Calculated properties

compound & space group & system & functional & remark & result \\
\hline
Li₄SnS₄ & Pnma, No. 62 & n-type carriers & HSE06 with spin–orbit coupling & - & Seebeck coefficient at 600 K (doping 1e+18 per cm³) -678 μV/K; Seebeck coefficient at 600 K (doping 1e+19 per cm³) -480 μV/K; Seebeck coefficient at 600 K (doping 1e+20 per cm³) -284 μV/K; Seebeck coefficient at 600 K (doping 1e+21 per cm³) -93 μV/K \\
TaO₂ & I4₁/a, No. 88 & n-type carriers & r2SCAN with spin–orbit coupling & The undoped crystal's own electrons and holes change the coefficient by 10 μV/K or more up to 10¹⁹ per cm³ at 600 K and up to 10²⁰ at 900 K, and the second set's often at heavier doping and lower temperature too. Those values hang on the gap, and on giving electrons and holes the same relaxation time. r2SCAN usually makes a gap too narrow. HSE06 gives these bands a gap of 1.07 eV & Seebeck coefficient at 600 K (doping 1e+18 per cm³) -307 μV/K; Seebeck coefficient at 600 K (doping 1e+19 per cm³) -351 μV/K; Seebeck coefficient at 600 K (doping 1e+20 per cm³) -231 μV/K; Seebeck coefficient at 600 K (doping 1e+21 per cm³) -96 μV/K \\
indium beta-alumina (InAl₁₁O₁₇) & - & hole transport & HSE06 with spin–orbit coupling & - & Seebeck coefficient at 600 K (doping 1e+18 per cm³) 753 μV/K; Seebeck coefficient at 600 K (doping 1e+19 per cm³) 554 μV/K; Seebeck coefficient at 600 K (doping 1e+20 per cm³) 355 μV/K; Seebeck coefficient at 600 K (doping 1e+21 per cm³) 152 μV/K \\
skutterudite ThOs₄As₁₂ & - & hole transport & r2SCAN with spin–orbit coupling & The undoped crystal's own electrons and holes change the coefficient by 10 μV/K or more up to 10¹⁸ per cm³ at 600 K and up to 10¹⁹ at 900 K, and the second set's often at heavier doping and lower temperature too. Those values hang on the gap, and on giving electrons and holes the same relaxation time. r2SCAN usually makes a gap too narrow. HSE06 gives these bands a gap of 0.65 eV & Seebeck coefficient at 600 K (doping 1e+18 per cm³) 374 μV/K; Seebeck coefficient at 600 K (doping 1e+19 per cm³) 270 μV/K; Seebeck coefficient at 600 K (doping 1e+20 per cm³) 117 μV/K; Seebeck coefficient at 600 K (doping 1e+21 per cm³) 43 μV/K \\
PtF4 & Fdd2 & electrons & HSE06 with spin–orbit coupling & The electrons are so heavy that they may hop rather than move in bands, which the calculation assumes & Seebeck coefficient at 600 K (doping 1e+18 per cm³) -832 μV/K; Seebeck coefficient at 600 K (doping 1e+19 per cm³) -634 μV/K; Seebeck coefficient at 600 K (doping 1e+20 per cm³) -435 μV/K; Seebeck coefficient at 600 K (doping 1e+21 per cm³) -234 μV/K \\
MgIn₂SnO₆ & R3, No. 146 & n-type carriers & r2SCAN with spin–orbit coupling & - & Seebeck coefficient at 600 K (doping 1e+18 per cm³) -406 μV/K; Seebeck coefficient at 600 K (doping 1e+19 per cm³) -215 μV/K; Seebeck coefficient at 600 K (doping 1e+20 per cm³) -72 μV/K \\
Zn₂SnGeN₄ & I-4, No. 82 & hole transport & r2SCAN with spin–orbit coupling & The undoped crystal's own electrons and holes change the coefficient by 10 μV/K or more up to 10¹⁸ per cm³ at 900 K, and the second set's often at heavier doping and lower temperature too. Those values hang on the gap, and on giving electrons and holes the same relaxation time. r2SCAN usually makes a gap too narrow. HSE06 gives these bands a gap of 2.03 eV & Seebeck coefficient at 600 K (doping 1e+18 per cm³) 750 μV/K; Seebeck coefficient at 600 K (doping 1e+19 per cm³) 552 μV/K; Seebeck coefficient at 600 K (doping 1e+20 per cm³) 354 μV/K; Seebeck coefficient at 600 K (doping 1e+21 per cm³) 168 μV/K \\
double perovskite Ba₂MgWO₆ & Fm-3m, No. 225 & hole transport & HSE06 with spin–orbit coupling & - & Seebeck coefficient at 600 K (doping 1e+18 per cm³) 825 μV/K; Seebeck coefficient at 600 K (doping 1e+19 per cm³) 627 μV/K; Seebeck coefficient at 600 K (doping 1e+20 per cm³) 428 μV/K; Seebeck coefficient at 600 K (doping 1e+21 per cm³) 232 μV/K \\
half-Heusler NbIrGe & F-43m, No. 216 & n-type carriers & r2SCAN with spin–orbit coupling & The undoped crystal's own electrons and holes change the coefficient by 10 μV/K or more up to 10¹⁸ per cm³ at 900 K, and the second set's often at heavier doping and lower temperature too. Those values hang on the gap, and on giving electrons and holes the same relaxation time. HSE06 gives these bands a gap of 1.27 eV & Seebeck coefficient at 600 K (doping 1e+18 per cm³) -520 μV/K; Seebeck coefficient at 600 K (doping 1e+19 per cm³) -325 μV/K; Seebeck coefficient at 600 K (doping 1e+20 per cm³) -148 μV/K; Seebeck coefficient at 600 K (doping 1e+21 per cm³) -57 μV/K \\
MoO₃ & Pna2₁, No. 33 & hole transport & r2SCAN with spin–orbit coupling & - & Seebeck coefficient at 600 K (doping 1e+18 per cm³) 850 μV/K; Seebeck coefficient at 600 K (doping 1e+19 per cm³) 652 μV/K; Seebeck coefficient at 600 K (doping 1e+20 per cm³) 453 μV/K; Seebeck coefficient at 600 K (doping 1e+21 per cm³) 254 μV/K \\
OsSbTe & P21/c & electrons & r2SCAN with spin–orbit coupling & The undoped crystal's own electrons and holes change the coefficient by 10 μV/K or more up to 10¹⁹ per cm³ at 900 K, and the second set's often at heavier doping and lower temperature too. Those values hang on the gap, and on giving electrons and holes the same relaxation time. r2SCAN usually makes a gap too narrow. HSE06 gives these bands a gap of 1.34 eV & Seebeck coefficient at 600 K (doping 1e+18 per cm³) -648 μV/K; Seebeck coefficient at 600 K (doping 1e+19 per cm³) -453 μV/K; Seebeck coefficient at 600 K (doping 1e+20 per cm³) -265 μV/K; Seebeck coefficient at 600 K (doping 1e+21 per cm³) -132 μV/K \\
MgZnSe₂ & Pmc2₁, No. 26 & hole transport & r2SCAN with spin–orbit coupling & - & Seebeck coefficient at 600 K (doping 1e+18 per cm³) 649 μV/K; Seebeck coefficient at 600 K (doping 1e+19 per cm³) 451 μV/K; Seebeck coefficient at 600 K (doping 1e+20 per cm³) 258 μV/K; Seebeck coefficient at 600 K (doping 1e+21 per cm³) 100 μV/K \\
LaNbO₄ & P2/c, No. 13 & hole transport & r2SCAN with spin–orbit coupling & - & Seebeck coefficient at 600 K (doping 1e+18 per cm³) 741 μV/K; Seebeck coefficient at 600 K (doping 1e+19 per cm³) 543 μV/K; Seebeck coefficient at 600 K (doping 1e+20 per cm³) 348 μV/K; Seebeck coefficient at 600 K (doping 1e+21 per cm³) 170 μV/K \\
C₆H₅NO₇PbS & P-1, No. 2 & n-type carriers & HSE06 with spin–orbit coupling & The electrons are so heavy that they may hop rather than move in bands, which the calculation assumes & Seebeck coefficient at 600 K (doping 1e+18 per cm³) -731 μV/K; Seebeck coefficient at 600 K (doping 1e+19 per cm³) -532 μV/K; Seebeck coefficient at 600 K (doping 1e+20 per cm³) -334 μV/K; Seebeck coefficient at 600 K (doping 1e+21 per cm³) -130 μV/K \\
Sr₄Hf₃O₁₀ & I4/mmm, No. 139 & hole transport & HSE06 with spin–orbit coupling & - & Seebeck coefficient at 600 K (doping 1e+18 per cm³) 766 μV/K; Seebeck coefficient at 600 K (doping 1e+19 per cm³) 568 μV/K; Seebeck coefficient at 600 K (doping 1e+20 per cm³) 373 μV/K; Seebeck coefficient at 600 K (doping 1e+21 per cm³) 195 μV/K \\
Ca₁₁Al₁₄O₃₂ & C2, No. 5 & n-type carriers & r2SCAN with spin–orbit coupling & - & Seebeck coefficient at 600 K (doping 1e+18 per cm³) -505 μV/K; Seebeck coefficient at 600 K (doping 1e+19 per cm³) -309 μV/K; Seebeck coefficient at 600 K (doping 1e+20 per cm³) -134 μV/K \\
NaSi₃BO₈ & P-1, No. 2 & n-type carriers & r2SCAN with spin–orbit coupling & - & Seebeck coefficient at 600 K (doping 1e+18 per cm³) -497 μV/K; Seebeck coefficient at 600 K (doping 1e+19 per cm³) -301 μV/K; Seebeck coefficient at 600 K (doping 1e+20 per cm³) -126 μV/K \\
BaHfV2O8 & P-3m1 & electrons & HSE06 with spin–orbit coupling & - & Seebeck coefficient at 600 K (doping 1e+18 per cm³) -673 μV/K; Seebeck coefficient at 600 K (doping 1e+19 per cm³) -475 μV/K; Seebeck coefficient at 600 K (doping 1e+20 per cm³) -284 μV/K; Seebeck coefficient at 600 K (doping 1e+21 per cm³) -127 μV/K \\
Cd₄TeS₃ & R3m, No. 160 & hole transport & r2SCAN with spin–orbit coupling & The undoped crystal's own electrons and holes change the coefficient by 10 μV/K or more up to 10¹⁹ per cm³ at 300 K, up to 10¹⁹ at 600 K and up to 10²⁰ at 900 K, and the second set's often at heavier doping and lower temperature too. Those values, of which some even have their sign reversed, hang on the gap, and on giving electrons and holes the same relaxation time. r2SCAN usually makes a gap too narrow. HSE06 gives these bands a gap of 0.37 eV & Seebeck coefficient at 600 K (doping 1e+18 per cm³) -33 μV/K; Seebeck coefficient at 600 K (doping 1e+19 per cm³) 57 μV/K; Seebeck coefficient at 600 K (doping 1e+20 per cm³) 89 μV/K \\
WSeS & P-3m1, No. 164 & hole transport & HSE06 with spin–orbit coupling & - & Seebeck coefficient at 600 K (doping 1e+18 per cm³) 539 μV/K; Seebeck coefficient at 600 K (doping 1e+19 per cm³) 342 μV/K; Seebeck coefficient at 600 K (doping 1e+20 per cm³) 159 μV/K; Seebeck coefficient at 600 K (doping 1e+21 per cm³) 63 μV/K \\
Tl3BSe3 & P21/m & holes & r2SCAN with spin–orbit coupling & The undoped crystal's own electrons and holes change the coefficient by 10 μV/K or more up to 10¹⁸ per cm³ at 900 K, and the second set's often at heavier doping and lower temperature too. Those values hang on the gap, and on giving electrons and holes the same relaxation time. r2SCAN usually makes a gap too narrow. HSE06 gives these bands a gap of 1.10 eV & Seebeck coefficient at 600 K (doping 1e+18 per cm³) 570 μV/K; Seebeck coefficient at 600 K (doping 1e+19 per cm³) 373 μV/K; Seebeck coefficient at 600 K (doping 1e+20 per cm³) 187 μV/K; Seebeck coefficient at 600 K (doping 1e+21 per cm³) 69 μV/K \\
SrAuScSe3 & P21/m & electrons & HSE06 with spin–orbit coupling & - & Seebeck coefficient at 600 K (doping 1e+18 per cm³) -439 μV/K; Seebeck coefficient at 600 K (doping 1e+19 per cm³) -318 μV/K; Seebeck coefficient at 600 K (doping 1e+20 per cm³) -141 μV/K \\
Ca3TeS2 & P-3m1 & holes & r2SCAN with spin–orbit coupling & - & Seebeck coefficient at 600 K (doping 1e+18 per cm³) 534 μV/K; Seebeck coefficient at 600 K (doping 1e+19 per cm³) 337 μV/K; Seebeck coefficient at 600 K (doping 1e+20 per cm³) 150 μV/K; Seebeck coefficient at 600 K (doping 1e+21 per cm³) 46 μV/K \\
Ca₂NbN₃ & C2/c, No. 15 & hole transport & HSE06 with spin–orbit coupling & - & Seebeck coefficient at 600 K (doping 1e+18 per cm³) 544 μV/K; Seebeck coefficient at 600 K (doping 1e+19 per cm³) 347 μV/K; Seebeck coefficient at 600 K (doping 1e+20 per cm³) 166 μV/K; Seebeck coefficient at 600 K (doping 1e+21 per cm³) 48 μV/K \\
LiY(BH₄)₄ & P-42m, No. 111 & n-type carriers & r2SCAN with spin–orbit coupling & - & Seebeck coefficient at 600 K (doping 1e+18 per cm³) -742 μV/K; Seebeck coefficient at 600 K (doping 1e+19 per cm³) -544 μV/K; Seebeck coefficient at 600 K (doping 1e+20 per cm³) -346 μV/K; Seebeck coefficient at 600 K (doping 1e+21 per cm³) -151 μV/K \\
B20 PtGa & - & n-type carriers & HSE06 with spin–orbit coupling & - & Seebeck coefficient at 600 K (doping 1e+18 per cm³) 31 μV/K; Seebeck coefficient at 600 K (doping 1e+19 per cm³) 31 μV/K; Seebeck coefficient at 600 K (doping 1e+20 per cm³) 30 μV/K; Seebeck coefficient at 600 K (doping 1e+21 per cm³) 20 μV/K \\
chalcopyrite CuGaS₂ & - & n-type carriers & HSE06 with spin–orbit coupling & - & Seebeck coefficient at 600 K (doping 1e+18 per cm³) -378 μV/K; Seebeck coefficient at 600 K (doping 1e+19 per cm³) -191 μV/K; Seebeck coefficient at 600 K (doping 1e+20 per cm³) -62 μV/K \\
Y₄AgBiS₈ & R3m, No. 160 & n-type carriers & HSE06 with spin–orbit coupling & - & Seebeck coefficient at 600 K (doping 1e+18 per cm³) -625 μV/K; Seebeck coefficient at 600 K (doping 1e+19 per cm³) -427 μV/K; Seebeck coefficient at 600 K (doping 1e+20 per cm³) -240 μV/K; Seebeck coefficient at 600 K (doping 1e+21 per cm³) -91 μV/K \\
LiScO₂ & I4₁/amd, No. 141 & hole transport & r2SCAN with spin–orbit coupling & - & Seebeck coefficient at 600 K (doping 1e+18 per cm³) 825 μV/K; Seebeck coefficient at 600 K (doping 1e+19 per cm³) 627 μV/K; Seebeck coefficient at 600 K (doping 1e+20 per cm³) 429 μV/K; Seebeck coefficient at 600 K (doping 1e+21 per cm³) 237 μV/K \\
HfGeO₄ & I4₁/amd, No. 141 & n-type carriers & r2SCAN with spin–orbit coupling & - & Seebeck coefficient at 600 K (doping 1e+18 per cm³) -492 μV/K; Seebeck coefficient at 600 K (doping 1e+19 per cm³) -297 μV/K; Seebeck coefficient at 600 K (doping 1e+20 per cm³) -124 μV/K \\
La2O2(O2) & C2/m & electrons & r2SCAN with spin–orbit coupling & - & Seebeck coefficient at 600 K (doping 1e+18 per cm³) -730 μV/K; Seebeck coefficient at 600 K (doping 1e+19 per cm³) -532 μV/K; Seebeck coefficient at 600 K (doping 1e+20 per cm³) -336 μV/K; Seebeck coefficient at 600 K (doping 1e+21 per cm³) -156 μV/K \\
SnTe & R3m & holes & HSE06 with spin–orbit coupling & - & Seebeck coefficient at 600 K (doping 1e+19 per cm³) 239 μV/K; Seebeck coefficient at 600 K (doping 1e+20 per cm³) 144 μV/K; Seebeck coefficient at 600 K (doping 1e+21 per cm³) 68 μV/K \\